α-PbO2-type TiO2 with 4 Mg for Ti and 8 Ta for Ti in 12 formula units, lowest arrangement found, stress-free by GGA-PBEsol (remark: the same calculation in r2SCAN+rVV10 missed its lab check; these methods wrongly put other TiO2 phases below rutile; the α-PbO2-type cell's phonons weren't tested) -> ΔE_tot w.r.t. the rutile-type phase 31.4 meV per formula unit
α-PbO2-type TiO2 with 2 Sc for Ti and 1 Mo for Ti in 8 formula units, lowest arrangement found, stress-free by GGA-PBEsol (remark: the same calculation in r2SCAN+rVV10 missed its lab check; these methods wrongly put other TiO2 phases below rutile; the α-PbO2-type cell's phonons weren't tested) -> ΔE_tot w.r.t. the rutile-type phase -45.9 meV per formula unit
TiO2 in the anatase structure with Ti-site substitution of 7 Sn per 8 f.u., one quasi-random realization, no residual stress by r²SCAN+rVV10 (remark: this method missed its lab check; these methods wrongly put other TiO2 phases below rutile) -> ΔE_tot w.r.t. the rutile-type phase 264.1 meV per formula unit
brookite TiO2:Pb (1 Pb_Ti + 1 V_O per 8 f.u.), minimum-energy configuration among those examined, at zero applied stress by r²SCAN+rVV10 (remark: this method missed its lab check; the rutile cell is partly reconstructed; the brookite cell is partly reconstructed; these methods wrongly put other TiO2 phases below rutile; the brookite cell's phonons weren't tested) -> ΔE_tot w.r.t. the rutile-type phase -8.0 meV per formula unit
8-formula-unit cell of α-PbO2-phase TiO2 containing 2 In and 1 Mo in place of Ti atoms, minimum-energy configuration among those examined, at zero applied stress by r²SCAN+rVV10 (remark: this method missed its lab check; these methods wrongly put other TiO2 phases below rutile; the α-PbO2-type cell's phonons weren't tested) -> ΔE_tot w.r.t. the rutile-type phase -70.2 meV per formula unit
gallium- and phosphorus-doped TiO2 anatase (1 Ga and 1 P in place of titanium in 8 formula units), minimum-energy configuration among those examined, at zero applied stress by GGA-PBEsol (remark: the same calculation in r2SCAN+rVV10 missed its lab check; these methods wrongly put other TiO2 phases below rutile) -> ΔE_tot w.r.t. the rutile-type phase -40.8 meV per formula unit
α-PbO2-type TiO2 with 1 La for Ti and 1 Cl for O in 8 formula units, lowest arrangement found, stress-free by DFT-LDA (remark: the same calculation in r2SCAN+rVV10 missed its lab check; the α-PbO2-type cell is partly reconstructed; these methods wrongly put other TiO2 phases below rutile; the α-PbO2-type cell's phonons weren't tested) -> ΔE_tot w.r.t. the rutile-type phase -9.3 meV per formula unit
anatase TiO2 co-doped with 2 Ga substituting for Ti and 2 interstitial Li per 8 formula units, minimum-energy configuration among those examined, at zero applied stress by DFT-LDA (remark: the same calculation in r2SCAN+rVV10 missed its lab check; functionals give different forms of the rutile cell; these methods wrongly put other TiO2 phases below rutile) -> ΔE_tot w.r.t. the rutile-type phase -62.1 meV per formula unit
anatase TiO2 supercell of 12 formula units with 2 Ti replaced by Al and 1 O vacancy, one quasi-random realization, no residual stress by DFT-LDA (remark: the same calculation in r2SCAN+rVV10 missed its lab check; these methods wrongly put other TiO2 phases below rutile) -> ΔE_tot w.r.t. the rutile-type phase -35.3 meV per formula unit
anatase TiO2 co-doped with 1 Pb substituting for Ti and 2 interstitial H per 8 formula units, minimum-energy configuration among those examined, at zero applied stress by HSE06 on r²SCAN+rVV10 geometries (remark: the same calculation in r2SCAN+rVV10 missed its lab check; these methods wrongly put other TiO2 phases below rutile) -> ΔE_tot w.r.t. the rutile-type phase -117.5 meV per formula unit
α-PbO2-type TiO2 with 2 In for Ti and 2 Sb for Ti in 8 formula units, lowest arrangement found, stress-free by DFT-LDA (remark: the same calculation in r2SCAN+rVV10 missed its lab check; these methods wrongly put other TiO2 phases below rutile; the α-PbO2-type cell's phonons weren't tested) -> ΔE_tot w.r.t. the rutile-type phase -64.8 meV per formula unit
α-PbO2-type TiO2 with 2 Al for Ti and 1 O vacancy in 16 formula units, one quasi-random cell, stress-free by DFT-LDA (remark: the same calculation in r2SCAN+rVV10 missed its lab check; these methods wrongly put other TiO2 phases below rutile; the α-PbO2-type cell's phonons weren't tested) -> ΔE_tot w.r.t. the rutile-type phase 16.0 meV per formula unit